According to HSE06, tetragonal cadmium germanium nitride(110) surface (I-42d) (t_film = 8.6 Å) has a surface energy of 1.59 J/m².

At the LDA level, orthorhombic Sc4Sb3Se (Pmm2) shows a density of states within about 0.4 eV of the Fermi level of 0.409 states/eV per atom.